Simulation summary

Crystal; Symmetry; Case; Theory; Calculated VBM–CBM gap [eV]; observed
CuGaTe2; P3m1; (11-20) surface, 8.5 Å film; PBEsol; 0.68; bulk CuGaTe2 (chalcopyrite, I-42d): band gap = 1.23 eV